Calculated properties

Compound  System  Method  Remark  Result
breakdown of CH₂CH already adsorbed on N/Ti-terminated TiN(100) into CH₂* and CH*  -  optB88-vdW//rev-vdW-DF2  the same calculation in rev-vdW-DF2 missed its lab check  transition-state energy relative to the adsorbed reactant 2.26 eV
[Ga(C₆H₅O₂)(H₂O)₄]²⁺(aq) ⇌ [Ga(C₆H₄O₂)(H₂O)₄]⁺(aq) + H⁺(aq)  ligand, in any protonation state: catecholate  r²SCAN-D4/SMD//B3LYP-D4 with no outer waters and a literature proton hydration energy  the same calculation in ωB97M-V/SMD missed its lab check; the method's mean absolute error on like measurements is 4.0 log units  pKa value at 25 °C -5.4
hydrogen interstitial defect in amorphous In-Ga-Zn oxide of metal composition In:Ga:Zn = 3:1:2  mean over sites, Fermi level at the conduction band minimum, against ½H2  hybrid DFT (HSE06)  a learned potential made the glass; not checked against measurements; some of its traps are shallow in r2SCAN, and may ionise in a larger cell  defect formation energy E^f[X^q] for q = -1 0.89 eV
Al-doped polar orthorhombic (Pca2_1) HfO₂ with Al on 6.25% of cation sites, compensating vacancies on 1.56% and uncompensated vacancies on 1.56% of the O sites  stress-free, one quasi-random Hf30Al2O62 cell, uniform polarization reversal with oxygen crossing the cation planes, through Pbcm  DFT (LDA)  the same calculation in r2SCAN+rVV10 missed its lab check; real films switch at far lower fields  ideal coercive field from the steepest point of the switching energy profile, forward 19.6 MV/cm; backward intrinsic coercive field (maximum-slope estimate from the switching path) 17.3 MV/cm